{"formula": "La₃CuSnSe₇", "sg": "P6₃", "xc": "r²SCAN+rVV10", "depth of the hole polaron level [eV]": 0.23, "energy gain upon hole self-trapping [eV]": 0.01}
{"formula": "K₂(NO₂)(NO₃)", "sg": "Pmc2₁", "xc": "r²SCAN", "depth of the hole polaron level [eV]": 3.08, "energy gain upon hole self-trapping [eV]": 1.44}
{"formula": "SnO₂", "sg": "Pbcn", "xc": "r²SCAN", "depth of the hole polaron level [eV]": 1.69, "energy gain upon hole self-trapping [eV]": 0.60}
{"formula": "Mg₄Zn₄P₁₂ON₂₄", "sg": "R3m", "xc": "r²SCAN+rVV10", "depth of the hole polaron level [eV]": 2.25, "energy gain upon hole self-trapping [eV]": 1.07}
{"formula": "CaSnF6", "sg": "Fm-3m", "xc": "r²SCAN", "depth of the hole polaron level [eV]": 4.26, "energy gain upon hole self-trapping [eV]": 1.76, "activation energy for hole hopping [eV]": 0.50}
{"formula": "olivine-type Ca₂GeO₄", "xc": "r²SCAN", "depth of the hole polaron level [eV]": 2.01, "energy gain upon hole self-trapping [eV]": 0.77}
{"formula": "Zn₃V₂O₈", "sg": "P2₁/c", "xc": "r²SCAN", "depth of the hole polaron level [eV]": 1.68, "energy gain upon hole self-trapping [eV]": 0.52}
{"formula": "Mg₁₁Ga₁₈S₃₆", "sg": "P1", "xc": "r²SCAN", "depth of the hole polaron level [eV]": 2.16}
{"formula": "RbGa₃O₅", "sg": "Pmma", "xc": "r²SCAN", "depth of the hole polaron level [eV]": 1.86, "energy gain upon hole self-trapping [eV]": 0.74}
{"formula": "K4Li3Tl2Ga3F18", "sg": "R-3m", "xc": "r²SCAN", "depth of the hole polaron level [eV]": 3.04, "energy gain upon hole self-trapping [eV]": 1.25}
{"formula": "Sc₂Mo₃O₁₂", "sg": "R3̄c", "xc": "r²SCAN", "depth of the hole polaron level [eV]": 1.64, "energy gain upon hole self-trapping [eV]": 0.60}
{"formula": "(NH4)4KMgZn6In2F21", "sg": "C2", "xc": "r²SCAN", "depth of the hole polaron level [eV]": 3.07, "energy gain upon hole self-trapping [eV]": 1.46}